Computed values

Q: What does r2SCAN+rVV10 give for a short-circuited IrAl/BaTiO<sub>3</sub>/IrAl (001) heterostructure with Ir-terminated IrAl and with BaTiO<sub>3</sub> in the tetragonal P4mm phase (17 cation planes thick, ending in TiO2, CsCl-type IrAl strained to fit the film, abrupt single-domain model, at the interface that the polarization points away from) (remark: not checked against measurements; the electrode is strained by up to 6.2%)?
A: The number of contacts per unit area between film O and electrode Ir atoms is 12.7 per nm², the d<sub>min</sub>(O_film–Ir_electrode) is 2.08 Å, the interatomic distance averaged over O(film)···Ir(electrode) contacts is 2.08 Å, the number of contacts per unit area between film Ti and electrode Ir atoms is 25.4 per nm², the d<sub>min</sub>(Ti_film–Ir_electrode) is 2.90 Å and the interatomic distance averaged over Ti(film)···Ir(electrode) contacts is 2.90 Å.

Task: estimate the LAK result for LaBi (Fm-3m) (r2SCAN structure) (remark: without dispersion, so weakly bound layers or chains may lie too far apart; its Fermi surface is small, so slight doping could change this greatly).
Answer: ρ₀λ figure of merit in the constant-mean-free-path approximation 156 ×10⁻¹⁶ Ω m²

Q: What does B2GP-PLYP-D3(BJ)//ωB97X-D3(BJ) give for the Pd + O dissociation channel of the isolated PdO molecule (remark: not checked against measurements)?
A: The dissociation energy at 0 K is 2.05 eV.

Q: What does r2SCAN+rVV10 give for the OH + bare siloxane-terminated α-quartz SiO<sub>2</sub>(0001) system (intact molecule, surface coverage 0.70 nm^-2) (remark: a bond of the surface opens)?
A: The surface deformation energy is 6.02 eV, the E<sub>def</sub>(adsorbate) is 0.01 eV, the ΔE<sub>int</sub> of the deformed adsorbate and slab is -7.03 eV, the adsorption energy contribution from nonlocal vdW correlation is -0.02 eV, the ZPE change on adsorption is 0.15 eV and the highest normal-mode wavenumber of the adsorbate in the harmonic approximation is 3887 1/cm.

Task: estimate the HSE06 on r2SCAN+rVV10 geometries result for polar Pca2₁ Hf<sub>0.5</sub>Zr<sub>0.5</sub>O<sub>2</sub> with cation-site fractions of 6.25% In and 6.25% Ta (zero stress, one Hf<sub>14</sub>Zr<sub>14</sub>In<sub>2</sub>Ta<sub>2</sub>O<sub>64</sub> SQS supercell, coherent switching path through the t-phase) (remark: not checked against measurements).
Answer: switching barrier E<sub>b</sub> 56.3 meV per formula unit

Task: estimate the vdW-DF2 result for Mo(110) with adsorbed SiCl<sub>4</sub> and no other surface species or termination layer (coverage 0.89 per nm², reacted: split into SiCl (on Mo) and 3 × Cl (on Mo), 3 Si-Cl bonds opened) (remark: the same calculation in r2SCAN+rVV10 missed its lab check; other products may be lower).
Answer: reactive adsorption energy E<sub>ads</sub> vs. gas-phase adsorbate (more negative = stronger binding) -4.55 eV

Q: What does DFT-r2SCAN give for an O atom (bonded to 2 In and 1 Zn; to 3 In and 1 Zn without the defect; 2.72 Å from the defect) at interstitial H (charge -1; as a hydroxyl; nearest metals Zn at 2.5 Å, In at 2.5 Å, In at 2.7 Å, Zn at 2.7 Å and Zn at 2.8 Å) in a-InGaZnO<sub>4</sub> model prepared by cooling at 270 K/ps (remark: such values missed their lab check; a learned potential made the glass; the structure isn't a minimum in HSE06; it may ionize in a larger cell; metals trap two of the electrons, and in HSE06 such forms are almost never as stable as charge +1; includes a lasting rearrangement of the glass; the sign means little, as η is near 1)?
A: The ¹⁷O QCC (C_Q) is -2.79 MHz and the quadrupolar asymmetry parameter η<sub>Q</sub> is 0.97.

Task: estimate the rev-vdW-DF2//r2SCAN+rVV10 result for the reaction H2O(g) → OH* + H* (dissociative adsorption) at the two atoms of one dimer (bare Si and bare Si) on otherwise H-terminated Si(001)-(2×1) (surface cell area 2.36 nm²) (remark: r2SCAN+rVV10 missed its lab check on barriers).
Answer: transition-state energy relative to the adsorbed state 0.22 eV, E<sub>TS</sub> − E(separated reactants) -0.45 eV and ΔE‡_rev 2.08 eV

Task: estimate the r2SCAN+rVV10 result for (Ga, Nb):ZrO<sub>2</sub>, antipolar orthorhombic Pbca, Ga/(all cations) = 12.5%, Nb/(all cations) = 12.5% (no applied stress, one SQS realization with cell contents Zr<sub>24</sub>Ga<sub>4</sub>Nb<sub>4</sub>O<sub>64</sub>) (remark: not checked against measurements).
Answer: pseudocubic lattice parameter, shortest axis 4.977 Å, intermediate axis length of the pseudocubic unit cell 5.043 Å and largest pseudocubic lattice parameter 5.201 Å

Q: What does r2SCAN + one-dimensional multiphonon theory with HSE06 coupling give for the nitrogen interstitial in B4 ZnO (net magnetization 2 μB (q = +1), 1 μB (q = 0)) (remark: from an extrapolated curve; such values missed their lab check badly, and real capture can be far faster)?
A: The σ<sub>p</sub> (direct multiphonon, 300 K, q = 0) is 1.6e-16 cm².

Task: estimate the transition-state theory on r2SCAN+rVV10 result for the reaction O-H* + Ru(EtCp)(NC4H4) → O-Ru(NC4H4)* + EtCpH (Ru(EtCp)(NC4H4) = (ethylcyclopentadienyl)(pyrrolyl)ruthenium) on amorphous HfO2 with 6.7 OH per nm² (1.19 nm² cell, gas at 10 Pa) (remark: this method missed its lab check on sticking probabilities; one patch of a glass that a learned potential made; with estimated vibrations).
Answer: log10 of the site-normalized net reaction rate in s⁻¹ at 150 °C, with competing channels neglected -14.9, log10 of the site-normalized net reaction rate in s⁻¹ at 250 °C, with competing channels neglected -9.6, log10 of the site-normalized net reaction rate in s⁻¹ at 350 °C, with competing channels neglected -6.6 and log10 of the site-normalized net reaction rate in s⁻¹ at 450 °C, with competing channels neglected -5.8

Task: estimate the PBE0-D3(BJ)//ωB97X-D3(BJ) result for the gas-phase dissociative ionization e⁻ + Ga(NMe2)2 → Ga(NMe2) + NMe2⁺ + 2 e⁻ (remark: not checked against measurements; a ground state's spin is unsure; the ion is taken intact, though it has a lower isomer).
Answer: E<sub>th</sub> (thermochemical, 0 K) 9.69 eV

Task: estimate the LAK + Boltzmann transport with a constant mean free path result for Ta<sub>3</sub>Be<sub>2</sub> (P4/mbm) (structure optimized with r2SCAN) (remark: the same calculation in r2SCAN missed its lab check).
Answer: ordinary low-field Hall coefficient R<sub>H</sub> for B ∥ a at 295 K (negative for electrons) 0.806 ×10⁻¹⁰ m³/C, ordinary Hall coefficient R<sub>0</sub> in the low-field limit (T = 295 K, H ∥ c, negative for electrons) 2.45 ×10⁻¹⁰ m³/C and orientation-averaged normal Hall coefficient at 295 K (low field, negative for n-type conduction) 1.35 ×10⁻¹⁰ m³/C

Q: What does rev-vdW-DF2//r2SCAN+rVV10 give for the reaction BCl3 → BCl2* + Cl* (dissociative adsorption) on pristine W(110) surface (surface cell area 1.13 nm²) (remark: not checked against measurements)?
A: The pre-reaction adsorption energy, negative when bound is -2.06 eV, the overall reaction energy, from the separated reactants to the product is -2.86 eV and the product energy referenced to the separated reactants, at the energetically preferred site found is -3.02 eV.

Task: estimate the r2SCAN+rVV10 result for the reaction Ti(hfac)4* + 4 H* (on O) → Ti vacancy holding 4 H + Ti(hfac)4(g) at a top Ti atom (originally bonded to 5 O) on bare anatase TiO<sub>2</sub>(101) surface (surface unit cell of 1.55 nm²) (remark: not checked against measurements; a state may be metastable; crowded by its periodic images).
Answer: energy required for desorption of the etch product 1.94 eV

Task: estimate the optB88-vdW//rev-vdW-DF2 result for IrH(PF<sub>3</sub>)<sub>4</sub> on the (111) surface of iridium precovered with 5.0 phosphorus atoms per nm² (1.61 nm² surface supercell) (remark: the same calculation in rev-vdW-DF2 missed its lab check on clean surfaces).
Answer: adsorbate binding energy (negative = attractive) -0.80 eV

Q: What does ωB97M-V//PBE0-D3(BJ) give for the gas-phase reaction [BH2(NMe2)]2 → 2 BH2(NMe2) (remark: not checked against measurements)?
A: The Δ<sub>diss</sub>H(298 K) is 80.6 kJ mol⁻¹, the reaction free energy at 298 K and 1 bar is 21 kJ mol⁻¹, the reaction free energy at 500 K and 1 bar is -20 kJ mol⁻¹ and the reaction free energy at 700 K and 1 bar is -60 kJ mol⁻¹.

Task: estimate the harmonic transition-state theory on RPBE//rev-vdW-DF2 result for the reaction Ru(CH2CHCHCH2)(PhEt)* → Ru(CH2CHCCH2)(PhEt)* + H* on Ru(10-15) (PhEt: ethylbenzene).
Answer: log₁₀ of the forward rate constant k<sub>f</sub> (s⁻¹) at 200 °C 5.7, log₁₀ of the forward rate constant k<sub>f</sub> (s⁻¹) at 300 °C 6.9, log₁₀ of the forward rate constant k<sub>f</sub> (s⁻¹) at 400 °C 7.7, log10 of the reverse rate constant in s⁻¹ at 300 °C, per site at unit coverages -1.9 and log10 of the reaction probability per incident gas molecule at 300 °C 0.0

Task: estimate the DFT-r2SCAN result for Al_ad on Al/Zr-terminated ZrAl(001) (CrB type) (ideal bulk termination) (remark: not checked against measurements; may include the magnetism of the slab's underside; no saddle was resolved above the path's highest minimum; the saddle point is unconfirmed; uses lower magnetic states in which it wasn't relaxed; this ideal face wouldn't be stable in equilibrium).
Answer: Vineyard prefactor for hopping across [100] 170 THz and absolute value of the imaginary vibrational frequency at the transition state, across [100] 0.2 THz

Q: What does ωB97M-V/SMD//B3LYP-D4 give for HF<sub>2</sub>⁻-induced rupture of the Ge–Ge bond in the model SiGe cluster GeH(SiH<sub>3</sub>)<sub>2</sub>-GeH<sub>3</sub> in water (explicit solvation by 3 extra waters, 1 molar etchant, direct channel, not via an adduct) (remark: this method missed its lab check; the change with temperature is unreliable; ωB97M-V's barriers for Ge and SiGe are far above those from measured etch rates)?
A: The activation free energy at 80 °C (largest rise from the reactants or any earlier minimum) is 169.3 kJ mol⁻¹ and the per-bond log10 TST rate (rate in s⁻¹) for 1 M etchant at T = 80 °C is -12.2.

Q: What does ωB97M-V//ωB97X-D3(BJ) give for the gas-phase dissociative electron attachment e⁻ + YO(OH) → YO⁻ + OH (remark: not checked against measurements)?
A: The E<sub>th</sub> (thermochemical, 0 K) is 3.34 eV.

Q: What does r2SCAN (VASP) give for S_Si at a single Shockley stacking fault (1SSF) of type (3,1) on (0001) in SiC (P6<sub>3</sub>mc) (4H, Zhdanov sequence towards the Si face, q = 0)?
A: The relaxation volume Ω<sub>rel</sub> in the bulk-like region distant from the fault is 3.9 Å3.

Q: What does r2SCAN-D4//ωB97X-D3(BJ) give for gaseous CoI(CO)2⁺ (quartet, cation of: dicarbonyliodocobalt) (remark: the doublet is spin-contaminated, so the true gap may differ much; a ground state's spin is unsure)?
A: The electronic energy of the S = 1/2 state relative to the S = 3/2 state is 0.00 eV.

Q: What does r2SCAN+rVV10 give for the reaction Si-O + HCl → Si-Cl + H-O of one molecule with one Si-O bond in organosilicate glass (SiCOH) with 25% of its bridges as Si-CH<sub>2</sub>-Si (Si<sub>32</sub>C<sub>16</sub>O<sub>48</sub>H<sub>32</sub> model) (precursor complex at one typical site, r(Si–O) = 1.63 Å, first shell of attacked Si: 3 O + 1 C, of leaving O: 2 Si, θ(Si–O–Si) = 140°) (remark: the glass is a bond-switching model)?
A: The partial charge of the attacked silicon from Bader analysis is 3.15 e, the q<sub>Bader</sub>(leaving O) is -1.64 e, the Bader charge of the molecule-derived Cl is -0.39 e and the Bader charge of the transferred hydrogen is 0.38 e.